## clean C54 TiSi$_{2}$(001) surface, O atom (bonded to H, and to Ti of the surface) of intact adsorbed OH, adsorbed at an areal density of 0.64/nm²
PBEsol ΔSCF on r2SCAN+rVV10 geometries results
remark: not checked against measurements; the thin slab distorts; the surface is metastable, as it has a lower form
ΔBE(O 1s) vs. O bonded to 2 H in gas-phase H$_{2}$O, after adding the work function Φ of the adsorbate-free surface: -5.03 eV

## InGaZnO$_{4}$ in the amorphous state, O atom (of those within 4 Å) whose 1s level changes most at an O vacancy (charge +2)
r2SCAN ΔSCF results
remark: not checked against measurements; a learned potential made the glass; without the cell's charged background, about 0.2 eV higher per unit of positive charge; some sites include a lasting rearrangement of the glass
O 1s core-level shift (CLS) averaged over 64 sites and referenced to the mean O binding energy in the defect-free film: 0.38 eV
minimum ΔE$_{B}$(O 1s) over 64 sites, referenced to the mean for O in the defect-free film: -0.61 eV
ΔBE(O 1s) relative to the O mean in the defect-free film (max of 64 sites): 1.25 eV
mean O 1s binding-energy shift of the 3 sites coordinated by 2 Ga and 2 Zn, referenced to the mean for O in the defect-free film: 0.42 eV
mean O 1s binding-energy shift of the 4 sites coordinated by 2 In and 1 Ga, referenced to the mean for O in the defect-free film: 0.22 eV
mean O 1s core-level binding-energy shift over the 9 sites bonded to 2 In, 1 Ga and 1 Zn (relative to the O mean in the defect-free film): 0.43 eV

## clean Si(100)-p(2×2) with buckled dimers, O atom (bonded to C, and to Si of the surface) of intact adsorbed hexafluoroacetylacetone (enol), adsorbed at an areal density of 0.85/nm²
PBEsol ΔSCF on r2SCAN+rVV10 geometries results
remark: not checked against measurements
core-level O 1s binding-energy shift (relative to O bonded to C in gaseous Hhfac): -1.48 eV

## a-HfO$_{2}$ functionalized with OH at 6.7 groups/nm², O atom (bonded to O and 2 Hf of the surface) of adsorbed atomic O, adsorbed at an areal density of 0.84/nm²
r2SCAN ΔSCF on r2SCAN+rVV10 geometries results
remark: not checked against measurements; one small patch, and a learned potential made the glass; a bond of the surface opens; less sure, as electrons probably drifted into a level that the hole pulls down
O 1s binding energy shift relative to O bonded to 2 H in gas-phase H$_{2}$O: -3.45 eV
final-state component ΔE$_{final}$ of the O 1s shift from O bonded to 2 H in H$_{2}$O gas: -4.02 eV

## non-crystalline In–Ga–Zn oxide with [In]:[Ga]:[Zn] = 3:1:1, O atom (of a hydroxyl; neighbours In at 2.16 Å (which has 5 O), In at 2.27 Å (6 O); H at 0.980 Å; 0.98 Å from the defect) at interstitial H (charge -1; as a hydroxyl; nearest metals In at 2.7 Å, In at 2.7 Å, In at 2.9 Å, In at 3.0 Å and Ga at 3.0 Å)
LAK ΔSCF on r2SCAN geometries results
remark: a learned potential made the glass; metals trap two of the electrons, and in HSE06 such forms are almost never as stable as charge +1; without the cell's charged background, about 0.2 eV higher per unit of positive charge
O 1s BE shift vs. mean O BE of the defect-free film: 1.36 eV

## Ru(0001) with one hcp-bound O atom per four top-layer Ru atoms (2×2 periodicity), O atom (bonded to C, and to 2 Ru of the surface) of intact adsorbed HCHO, adsorbed at an areal density of 0.99/nm²
PBEsol ΔSCF on r2SCAN+rVV10 geometries results
remark: not checked against measurements
O 1s binding energy shift relative to O bonded to C in gas-phase HCHO (work function of the adsorbate-free surface added): -3.49 eV

## c-diindium trioxide, (Zn$_\text{In}$–V$_\text{O}$) defect complex, charge +1, on the In site with 6 O at 2.13 to 2.23 Å, atom: O with 1 Zn at 2.08 Å and 3 In at 2.12 to 2.28 Å, 2.1 Å from the defect
PBEsol ΔSCF on r2SCAN geometries results
remark: such values missed their lab check
O 1s core-level shift (CLS) referenced to the ideal bulk crystal: 0.43 eV

## surface of dried amorphous SiO$_{2}$, with exposed Si atoms under strain and 1.4 free OH per square nanometre, O atom (in C5H13AlO; bonded to C and Al, and to Si of the surface) of reacted AlMe2(OiPr) (inserted into a surface Si-O bond), adsorbed at an areal density of 0.69/nm²
r2SCAN ΔSCF on r2SCAN+rVV10 geometries results
remark: not checked against measurements; one small patch, and a learned potential made the glass; the surface is metastable, as it has a lower form; other products may be lower
O 1s binding energy shift relative to O bonded to C and Al in gas-phase AlMe2(OiPr): 2.41 eV
initial-state part of the O 1s shift (relative to O bonded to C and Al in gaseous AlMe2(OiPr)): 3.10 eV
final-state (screening) part of the O 1s shift (relative to O bonded to C and Al in gaseous AlMe2(OiPr)): -0.69 eV